DFT results

compound & space group & case & functional & remark & result \\
\hline
fluorite-type CoSi$_2$ & #225 & (110) surface, thickness t = 9.4 Å & SevenNet-l3i5 (machine-learned potential) & - & surface energy per unit area 1.59 J m-2 \\
NiSi2 & Fm-3m & (110) surface, 7.7 Å film & PBE & - & surface energy per unit area 1.09 J m-2 \\
SrAl$_2$Si$_2$ & #164 & (10$\bar{1}$1) surface, thickness t = 6.5 Å & r2SCAN & - & conduction band minimum below the vacuum level 3.39 eV \\
TiNbB$_2$ & #38 & (010) surface, thickness t = 8.2 Å & LDA & doubtful: it includes the strain energy of another functional's geometry & surface energy per unit area 4.04 J m-2 \\
IrCu2Al3 & Cmmm & - & PBEsol & - & bulk modulus K 168 GPa \\
Ni$_4$AgCuSn$_2$ & #166 & point defect $\mathrm{Co_{Ni}}$ (next to 1 Ag, 3 Cu, 6 Ni and 4 Sn), biaxially strained by +1.6% in the (0001) plane ({111} in cubic notation), 25% replaced by cobalt & PW91 & - & electronic density of states near the Fermi level (within about 0.4 eV) 0.734 states/eV per atom; near-E$_F$ spin polarization -25.62 %; total magnetization of the cell 1.213 μB; maximum spin magnetic moment on a single atom 0.984 μB \\
Ni2In3 & P-3m1 & (10-10) surface, 11.3 Å film & LDA & - & electronic density of states near the Fermi level (within about 0.2 eV) 0.489 states/eV per atom \\
ordered Mg$_{0.5}$Zn$_{0.5}$O & #26 & neutral point defect $\mathrm{V_{Mg}}$, 32-site supercell, all Δμ = 0 relative to the elemental phases & PBE+D3 & doubtful: it includes the strain energy of another functional's geometry & E$_{form}$ 8.74 eV \\